Formula & Symmetry & System & Method & Result \\
\hline
CdTa$_{2}$ & I4/mmm & - & LAK & density of states within about 0.2 eV of the Fermi energy 0.964 states/eV per atom; Fermi velocity averaged over the Fermi surface 3.710 10⁵ m/s \\
AuNi$_{3}$SbSn$_{2}$ & Cm & +2% equibiaxial strain in (001) & r2SCAN meta-GGA & density of states within about 0.2 eV of the Fermi energy 0.456 states/eV per atom; strain energy E$_{s}$ 7.016 meV atom⁻¹; mean in-plane stress (negative in compression) 3.170 GPa \\